Simulation summary

| crystal | space group | functional | B0 [GPa] |
|---|---|---|---|
| Cd2Ge2PAs3 | C2 | PET-OMAD-S (machine-learned potential) | 62 |
| CdHg2Zn2Se5 | R3m | SevenNet-0 (machine-learned potential) | 46 |